Computed values

With rev-vdW-DF2, we obtain for oxygen adatom on CH-precovered iridium (111) (5.8 × 10¹⁴ CH per cm²) (surface cell area 1.03 nm²) a nearest-neighbour O_ads–Ir_surf distance of 2.07 Å.